Calculated properties

| crystal | space group | system | theory | remark | midgap formation energy [eV] | thermodynamically stable charge state at E_F = E_VBM + E_g/2 [e] | defect formation energy at the valence band maximum (q = +2) [eV] | defect formation energy at the valence band maximum (q = +1) [eV] | defect formation energy at the valence band maximum (q = -1) [eV] | defect formation energy at the valence band maximum (q = -2) [eV] |
|---|---|---|---|---|---|---|---|---|---|---|
| ZrSiO4 | I41/amd | Ag on Si's site, with the pure elements as reservoirs | HSE | not checked against measurements | 11.41 | -2 | 10.52 | 11.82 | 15.08 | 17.87 |